alpha-Al2O3 (R-3c), C on Al's site next to a vacancy of Al, charge 0, spin 1, about C1 symmetry, nucleus: O with 3 Al at 1.87 to 1.94 Å, 5.09 Å from the atom with the most spin; r2SCAN on HSE06 geometries (remark: the ground state is unsure; in a test radical the isotropic part was over 25% off the all-electron value); isotropic ¹⁷O hyperfine constant A$_{iso}$: -43.8 MHz; ¹⁷O anisotropic hfi parameter (A∥ − a)/2: -53.2 MHz
alpha-quartz silicon dioxide (P3$_2$21), B$_\text{Si}$–Cu$_\text{i}$ pair, charge -1, spin 1/2, about C2 symmetry, nucleus: O with 1 B at 1.51 Å, 1 Si at 1.61 Å and 1 Cu at 2.07 Å, 2.07 Å from the atom with the most spin, mean of 2 alike; PBEsol on HSE06 geometries (remark: this charge is never the stable one); isotropic ¹⁷O hyperfine constant A$_{iso}$: -16.7 MHz; ¹⁷O anisotropic hfi parameter (A∥ − a)/2: -2.75 MHz; electric quadrupole interaction constant eQV_zz/h of O-17: -5.35 MHz; spin density integrated over the atom's Voronoi cell: 0.019 electrons
monoclinic hafnia (P2$_1$/c), point defect Ni$_\text{i}$, charge +3, spin 1/2, about C1 symmetry, nucleus: O with 1 Ni at 1.83 Å and 3 Hf at 2.19 to 2.28 Å, 1.83 Å from the atom with the most spin; DD-PBE0 on HSE06 geometries; isotropic ¹⁷O hyperfine constant A$_{iso}$: -3.63 MHz; ¹⁷O anisotropic hfi parameter (A∥ − a)/2: 2.78 MHz; electric quadrupole interaction constant eQV_zz/h of O-17: -6.25 MHz; spin density integrated over the atom's Voronoi cell: -0.026 electrons
β-silicon nitride, Si$_\text{N}$–O$_\text{i}$ pair, charge 0, spin 1/2, on the N site with 3 Si at a mean 1.74 Å, about C1 symmetry, nucleus: O with 2 Si at 1.63 to 1.65 Å, part of the defect, 2.8 Å from the atom with the most spin; r2SCAN on HSE06 geometries (remark: this charge is never the stable one; in a test radical the isotropic part was over 25% off the all-electron value); isotropic ¹⁷O hyperfine constant A$_{iso}$: -20.5 MHz; ¹⁷O anisotropic hfi parameter (A∥ − a)/2: -6.90 MHz
bixbyite In2O3 (Ia-3), Zn on In's site next to a vacancy of In, charge -1, spin 1/2, on the In site with 6 O at a mean 2.18 Å and the In site with 6 O at a mean 2.19 Å, about C1 symmetry, nucleus: O with 1 O at 1.31 Å and 1 In at 2.47 Å, with the most spin; PBEsol on HSE06 geometries; isotropic ¹⁷O hyperfine constant A$_{iso}$: -24.5 MHz; ¹⁷O anisotropic hfi parameter (A∥ − a)/2: -84.3 MHz; electric quadrupole interaction constant eQV_zz/h of O-17: 14.1 MHz; spin density integrated over the atom's Voronoi cell: 0.505 electrons
hexagonal lanthana, point defect O$_\text{i}$, charge +1, spin 1/2, about Ci symmetry, nucleus: O with 4 La at 2.38 to 2.41 Å and 1 O at 2.60 Å, 2.6 Å from the atom with the most spin, mean of 2 alike; HSE (remark: this charge is never the stable one); isotropic ¹⁷O hyperfine constant A$_{iso}$: -4.54 MHz; ¹⁷O anisotropic hfi parameter (A∥ − a)/2: -5.52 MHz; electric quadrupole interaction constant eQV_zz/h of O-17: -0.38 MHz; quadrupole asymmetry parameter: 0.59; spin density integrated over the atom's Voronoi cell: 0.031 electrons; atomic s spin population ρ$_s$ (PAW sphere): 0.001 electrons
monoclinic IGZO (InGaZnO$_4$) (P2/m), N$_\text{O}$–Zn$_\text{Ga}$ pair, Ga and Zn ordered in rows, charge +1, spin 1/2, on the O site with 2 Ga and 2 Zn at a mean 1.99 Å, about Cs symmetry, nucleus: O with 1 Ga at 1.88 Å and 3 Zn at 1.96 to 2.20 Å, 3.25 Å from the atom with the most spin, mean of 2 alike; PBEsol on HSE06 geometries (remark: this charge is never the stable one); isotropic ¹⁷O hyperfine constant A$_{iso}$: -4.21 MHz; ¹⁷O anisotropic hfi parameter (A∥ − a)/2: -2.38 MHz; electric quadrupole interaction constant eQV_zz/h of O-17: 2.65 MHz; spin density integrated over the atom's Voronoi cell: 0.014 electrons
monoclinic ZrO2 (P21/c), Fe on Zr's site, charge +1, spin 5/2, about C1 symmetry, nucleus: O with 1 Fe at 2.07 Å and 3 Zr at 2.11 to 2.24 Å, 2.07 Å from the atom with the most spin; PBEsol on HSE06 geometries (remark: not a gapped ground state in this method); isotropic ¹⁷O hyperfine constant A$_{iso}$: -12.7 MHz; ¹⁷O anisotropic hfi parameter (A∥ − a)/2: -2.94 MHz; electric quadrupole interaction constant eQV_zz/h of O-17: -1.77 MHz; spin density integrated over the atom's Voronoi cell: 0.124 electrons
monoclinic gallium(III) oxide, point defect Ni$_\text{Ga}$, charge 0, spin 1/2, on the Ga site with 6 O at a mean 2.00 Å, about C1 symmetry, nucleus: O with 3 Ga at 1.88 to 2.13 Å and 1 Ni at 1.89 Å, 1.89 Å from the atom with the most spin; HSE; isotropic ¹⁷O hyperfine constant A$_{iso}$: -5.83 MHz; ¹⁷O anisotropic hfi parameter (A∥ − a)/2: 3.72 MHz; spin density integrated over the atom's Voronoi cell: -0.031 electrons; p-orbital spin population in the atom's PAW sphere: -0.027 electrons
anatase (titania), point defect Cu$_\text{Ti}$, charge +2, spin 5/2, about Cs symmetry, nucleus: O with 2 Ti at 1.92 to 1.95 Å and 1 Cu at 1.98 Å, 1.98 Å from the atom with the most spin, mean of 2 alike; HSE (remark: a lower, rearranged state exists); isotropic ¹⁷O hyperfine constant A$_{iso}$: -14.4 MHz; ¹⁷O anisotropic hfi parameter (A∥ − a)/2: -4.78 MHz; electric quadrupole interaction constant eQV_zz/h of O-17: -4.50 MHz; quadrupole asymmetry parameter: 0.19; spin density integrated over the atom's Voronoi cell: 0.169 electrons; atomic s spin population ρ$_s$ (PAW sphere): 0.010 electrons
monoclinic HZO (HfZrO$_4$) (Pc), point defect V$_\text{Hf}$, polar orthorhombic phase, Hf and Zr in alternate (001) planes, charge -3, spin 1/2, about C1 symmetry, nucleus: O with 1 Hf at 2.11 Å, 1 Zr at 2.14 Å and 1 O at 2.20 Å, with the most spin; DD-PBE0 on HSE06 geometries (remark: this charge is never the stable one); isotropic ¹⁷O hyperfine constant A$_{iso}$: -41.3 MHz; ¹⁷O anisotropic hfi parameter (A∥ − a)/2: -121 MHz; electric quadrupole interaction constant eQV_zz/h of O-17: -13.2 MHz; spin density integrated over the atom's Voronoi cell: 0.795 electrons
rutile GeO2 (P42/mnm), N on O's site next to interstitial H, charge +1, spin 1/2, about Cs symmetry, nucleus: O with 3 Ge at 1.88 to 1.91 Å, 2.69 Å from the atom with the most spin, mean of 2 alike; PBEsol on HSE06 geometries; isotropic ¹⁷O hyperfine constant A$_{iso}$: -1.17 MHz; ¹⁷O anisotropic hfi parameter (A∥ − a)/2: -3.97 MHz; electric quadrupole interaction constant eQV_zz/h of O-17: 7.32 MHz; spin density integrated over the atom's Voronoi cell: 0.021 electrons